{"compound": "CdSnS2", "space_group": "No. 47", "system": "lattice parameters set to SnPbS2 values", "method": "r²SCAN", "mean distance to the nearest neighbour [Å]": 2.887, "mean distance from the Cd site to its 6 nearest neighbours [Å]": 2.890}
{"compound": "Mg2Cr2O7", "space_group": "No. 12", "system": "uud spin arrangement", "method": "PBEsol", "mean distance to the nearest neighbour [Å]": 1.769}
{"compound": "MoSe2", "space_group": "No. 12", "system": "lattice parameters set to MoTe2 values", "method": "r2SCAN+rVV10", "mean distance to the nearest neighbour [Å]": 2.565, "mean distance from the Se site to its 3 nearest neighbours [Å]": 2.611}
{"compound": "VAu4", "space_group": "No. 87", "system": "spin spiral with a rotation angle of 120°", "method": "PBEsol", "mean distance to the nearest neighbour [Å]": 2.795}
{"compound": "Au5Ag4Bi", "space_group": "P3m1", "system": "on the lattice of Au5In4Bi", "method": "r²SCAN", "mean distance to the nearest neighbour [Å]": 2.829, "mean distance from the Ag site to its first shell of neighbours [Å]": 3.044}
{"compound": "MoReGaC", "space_group": "No. 164", "system": "lattice parameters set to MoMnGaC values", "method": "r²SCAN", "mean distance to the nearest neighbour [Å]": 2.224, "mean distance from the Re site to its 3 nearest neighbours [Å]": 2.100}
{"compound": "Cr5Ru3", "space_group": "Cmmm", "system": "on the lattice of Cr5Fe3", "method": "PBEsol", "mean distance to the nearest neighbour [Å]": 2.375, "mean distance from the Ru site to its 14 nearest neighbours [Å]": 2.584}
{"compound": "Pb4SnS4Te", "space_group": "No. 107", "system": "uniaxial ε_[100] = +1%, ε⊥ = 0", "method": "r²SCAN", "mean distance to the nearest neighbour [Å]": 2.833, "shortest distance from Te to its first shell of neighbours [Å]": 3.156, "longest distance from Te to its first shell of neighbours [Å]": 3.216}